First-principles data

At the MS0 level, an AlAg2Pd2(110) slab [I4/mmm] (4.1 Å thin film) (remark: doubtful) shows a density of states within about 0.2 eV of the Fermi level of 0.405 states/eV per atom.
According to r2SCAN, Ni substituting for Co in W2IrCo [P4/mmm] (1 in 8) has a lattice constant a of 3.807 Å, a lattice constant c of 3.850 Å, a mean distance from the doped site to its 12 nearest neighbours of 2.709 Å and a change in volume per atom of 0.069 %.